Calculations on VZrF6 (Fm-3m, cubic) with r2SCAN+U yield an electron effective mass m* of 3.40 mₑ. With r2SCAN meta-GGA, we obtain for Sr2RuH6 (Fm-3m) an electron effective mass m* of 0.76 mₑ. With r2SCAN meta-GGA, we obtain for Sc2S3 (Pnma) an electron effective mass m* of 1.20 mₑ. With r2SCAN meta-GGA, we obtain for Ti4Cd3SrO12 (Im-3, cubic) an electron effective mass m* of 0.95 mₑ. Calculations on AlC3NH8Cl2 (P-1, triclinic) with r2SCAN+rVV10 yield an electron effective mass m* of 1.10 mₑ. With r2SCAN meta-GGA, we obtain for LuLaS3 (Cmcm, orthorhombic) an electron effective mass m* of 0.55 mₑ. With r2SCAN+U, we obtain for Ti2MgO4 (P1, triclinic) an electron effective mass m* of 12.00 mₑ. Calculations on Sc3BSe6 (Cmc21, orthorhombic) with r2SCAN meta-GGA yield an electron effective mass m* of 0.94 mₑ. With r2SCAN+rVV10, we obtain for Cd2PbSiAs4 (I-4) an electron effective mass m* of 0.02 mₑ. Calculations on Cu3RhF9 (Cc) with r2SCAN meta-GGA yield an electron effective mass m* of 39.00 mₑ. With r2SCAN+U, we obtain for Mn2Ag3LiO6 (C2/m, monoclinic) an electron effective mass m* of 0.77 mₑ. Calculations on C11H11ClN2O6S (P-1) with r2SCAN+rVV10 yield an electron effective mass m* of 7.70 mₑ. With r2SCAN+U, we obtain for Mn4SiO7 (P63, hexagonal) an electron effective mass m* of 18.00 mₑ. Calculations on KEuS2O8 (P-1, triclinic) with r2SCAN meta-GGA yield an electron effective mass m* of 19.00 mₑ. With r2SCAN meta-GGA, we obtain for Y2CaSi2S8 (Cc, monoclinic) an electron effective mass m* of 4.70 mₑ. Calculations on Gd2O2Se (P63/mmc) with r2SCAN meta-GGA yield an electron effective mass m* of 0.89 mₑ.